DFT results

We ran PBEsol on Cs1 Li2 P1 in R-3m and found that its formation energy per atom is -0.55 eV per atom.
When ordered InP0.8Sb0.2 in I-4m2 is calculated with LDA (remark: doubtful: it includes the strain energy of another functional's geometry), the formation energy per atom is -0.15 eV per atom.
When AgCoS2 in C2/m is calculated with PET-OMat-S+D3(BJ) (machine-learned potential), the formation energy per atom is -0.42 eV per atom.
When ScPd5S in P4/mmm is calculated with SevenNet-l3i5 (machine-learned potential), the formation energy per atom is -0.59 eV per atom.